{"formula": "TaPt₂", "sg": "Immm, #71", "case": "pressure: 6 GPa", "xc": "hybrid DFT (HSE06)", "remark": "without LO-TO splitting", "highest phonon wavenumber at q = 0 (without LO–TO splitting) [cm-1]": 182}
{"formula": "K₂TlInI₄", "sg": "P2/m, #10", "xc": "DFT (PBEsol)", "remark": "without LO-TO splitting", "highest phonon wavenumber at q = 0 (without LO–TO splitting) [cm-1]": 114}
{"formula": "TaNbCo₄Al₆", "sg": "I4/mmm, #139", "case": "(100)-plane biaxial strain: +1%, cell clamped out of plane", "xc": "DFT (r2SCAN)", "remark": "without LO-TO splitting", "highest phonon wavenumber at q = 0 (without LO–TO splitting) [cm-1]": 394}
{"formula": "L12-ordered CoPt₃", "case": "-3% (001) biaxial strain", "xc": "DFT (PBEsol)", "remark": "without LO-TO splitting", "highest phonon wavenumber at q = 0 (without LO–TO splitting) [cm-1]": 226}